Crystal & Space group & Case & Theory & Remark & Effective mass of electrons [m₀] \\
\hline
SrSiV$_{2}$O$_{8}$ & P-3 & - & r²SCAN & doubtful & 3.71 \\
Al$_{4}$P$_{2}$AsSb & P3m1 & - & r²SCAN & - & 0.38 \\
Ga2SeS & Pm & sheet, 1 layer & HSE06+D3(BJ) & doubtful & 0.44 \\
CsPbTlCl$_{6}$ & P312 & - & r²SCAN & - & 1.87 \\